## CdGa4Sb4Se (No. 160), V_{Cd} defect
HSE06 results
charge-state transition level (0/−) referenced to the VBM: 0.03 eV
charge-state transition level (0/−) under the CBM: 0.77 eV
charge-state transition level (−/2−) referenced to the VBM: 0.11 eV
charge-state transition level (−/2−) under the CBM: 0.69 eV